## scheelite-type HfSiO$_4$ (No. 88)
derived from HSE06, and from the study of self-trapping (r2SCAN, with the carrier's self-interaction removed), with any spin-orbit correction results
calculated bandgap with any SOC correction, minus the depth of the electron polaron level: 5.09 eV

## Sc$_2$MoO$_6$ (No. 136)
derived from HSE06, and from the study of self-trapping (r2SCAN, with the carrier's self-interaction removed), with any spin-orbit correction results
calculated bandgap with any SOC correction, minus the depth of the electron polaron level: 1.86 eV

## Bi4Zr3O12 (Ccc2)
derived from HSE06, and from the study of self-trapping (r2SCAN, with the carrier's self-interaction removed), with any spin-orbit correction results
calculated bandgap with any SOC correction, minus the depth of the electron polaron level: 2.02 eV

## KSnO$_2$ (No. 2)
derived from HSE06, and from the study of self-trapping (r2SCAN, with the carrier's self-interaction removed), with any spin-orbit correction results
calculated bandgap with any SOC correction, minus the depth of the electron polaron level: 1.64 eV

## ZrSnO$_4$ (No. 13)
derived from HSE06, and from the study of self-trapping (r2SCAN, with the carrier's self-interaction removed), with any spin-orbit correction results
calculated bandgap with any SOC correction, minus the depth of the electron polaron level: 3.84 eV

## foordite (SnNb$_2$O$_6$)
derived from HSE06, and from the study of self-trapping (r2SCAN, with the carrier's self-interaction removed), with any spin-orbit correction results
calculated bandgap with any SOC correction, minus the depth of the electron polaron level: 1.59 eV

## Lu$_2$TiO$_5$ (No. 63)
derived from HSE06, and from the study of self-trapping (r2SCAN, with the carrier's self-interaction removed), with any spin-orbit correction results
calculated bandgap with any SOC correction, minus the depth of the electron polaron level: 3.16 eV

## Al$_4$TiO$_8$ (No. 12)
derived from HSE06, and from the study of self-trapping (r2SCAN, with the carrier's self-interaction removed), with any spin-orbit correction results
calculated bandgap with any SOC correction, minus the depth of the electron polaron level: 2.75 eV

## magnesium cadmium tungsten oxide (Mg2CdWO6) (P-1, No. 2)
derived from HSE06, and from the study of self-trapping (r2SCAN, with the carrier's self-interaction removed), with any spin-orbit correction results
calculated bandgap with any SOC correction, minus the depth of the electron polaron level: 2.38 eV